DD-PBE0 on HSE06 geometries predicts that the N_{i}–C_{i} complex in diamond cubic Si [Fd-3m, #227] (charge 0, spin 1/2, about Cs symmetry, nucleus: Si with 4 Si at 2.33 to 2.36 Å, 5.14 Å from the atom with the most spin, mean of 2 alike) (remark: the isotropic part lacks core polarization) has a ²⁹Si Fermi contact term of -15.2 MHz and an axial component b of the ²⁹Si hyperfine tensor (A∥ = a + 2b) of -1.88 MHz.